When ordered Ge0.5Si0.5O2 (110) [#20] (10.0 Å thick film) is calculated with r2SCAN, the EA is 3.99 eV.

When a 2D sheet of germanium monohydride [#164] (2L) is calculated with LDA, the EA is 3.90 eV.

When the (100) surface of HPbOBr [Pnma] (10.9 Å film) is calculated with LDA, the EA is 4.14 eV.

When the (11-20) surface of YScInN3 [P3m1] (5.0 Å film) is calculated with r2SCAN, the EA is 2.90 eV.

When B1 lithium chloride (110) (19.7 Å thick film) is calculated with LAK, the EA is 1.32 eV.

We ran PBE+D3(BJ) on beta-silicon carbide (110) (H-terminated 7.7 Å slab) and found that its EA is 3.08 eV.

We ran LDA on a 2D sheet of BrPPt [#156] (2L) (remark: doubtful) and found that its EA is 4.71 eV.

When a sheet of Sn2Ge2SeS3 is calculated with LDA (remark: doubtful), the EA is 4.20 eV.

When ordered Ga0.5Al0.5As0.5Sb0.5 (11-20) [#160] (8.4 Å thick film) is calculated with PBEsol, the EA is 4.14 eV.

When a sheet of BiSb3S4Te2 is calculated with HSEsol (remark: doubtful), the EA is 4.92 eV.

When vacancy-ordered double perovskite cesium hexachlorostannate (111) (18.6 Å thick film) is calculated with HSE06@PBE, the EA is 3.66 eV.

When Nb substituting for Ta in a sheet of TaIrTe4 (25% Nb) is calculated with optB88-vdW, the EA is 4.54 eV.